Compound, Symmetry, System, Method, Remark, Result
Ag, "Fm3̄m, #225", "self-supporting film (orientation (111), thickness 0.71 nm), thickness 3 ML, temperature 300 K, current direction [12̄1]", r2SCAN, not checked against measurements, width-normalized ballistic conductance 8.35 G₀/nm; area-specific ballistic conductance G_bal/A 0.909 ×10¹⁵ S/m²; ballistic G/A as a fraction of the bulk value 1.05; ratio of electrical conductivity to that of the bulk for a common constant relaxation time 1.03
bond scission of adsorbed Zn(C₂H₅)Cl that gives Zn(C₂H₅)* and Cl* on nickel (111), -, -, r²SCAN+rVV10//rev-vdW-DF2, "the same calculation in rev-vdW-DF2 missed its lab check; no saddle, as the path falls straight to the products; a reactant or product has no intact minimum", "highest energy on the proposed pathway, relative to the vapor-phase reactant -2.08 eV"
the gas-phase dissociative ionization e⁻ + CF3CH2OH → CF2CH2OH + F⁺ + 2 e⁻, -, "parent molecule: 2,2,2-trifluoroethanol", PBE0-D3(BJ)//ωB97X-D3(BJ), -, thermodynamic threshold energy at 0 K 22.69 eV
Ge-I, -, "S at a substitutional site, q = +1, 1 unpaired spin", r2SCAN, -, distance of the sulfur atom from its nominal lattice position 0.02 Å